Calculated properties

| Compound | Space group | System | Theory | Remark | Result |
|---|---|---|---|---|---|
| B19 PdTi | - | Hf substituting for Ti, 1 of 16 replaced | PET-MAD-S 1.6 (machine-learned potential) | - | substitution energy -0.06 eV |
| CoRb2I4 | No. 11 | - | r2SCAN+rVV10 | - | largest spin moment on one atom 2.490 μB |
| RuCuAl4 | I4/mmm | neutral Al vacancy, 24-atom cell, from the pure elements | r2SCAN+rVV10 | - | defect formation energy 1.36 eV |
| Pt2IrZr | No. 123 | neutral Pt monovacancy, calculated in a cell of 32 atoms | PBEsol | - | density of states within about 0.4 eV of the Fermi level 0.524 states/eV per atom |
| V2TiC2 | - | (11-20)-oriented slab, ca. 7 Å thick, in the ordered crystal's own setting, outermost Ti sites occupied by Mo | LDA | doubtful | work function 4.23 eV |
| Os3CoV4 | No. 229 | - | MACE-MPA-0 (machine-learned potential) | - | transverse speed of sound in a polycrystal 2.251 km/s; elastic Debye temperature 319.2 K |
| Ga2Fe2S5 | No. 164 | two-dimensional structure, layer count 1 | HSE06 | not the ground state; doubtful: it includes the strain energy of another functional's geometry | energy of formation -0.78 eV per atom |
| Ni6W7 | No. 166 | - | r2SCAN | - | volume 13.2 Å³ per atom |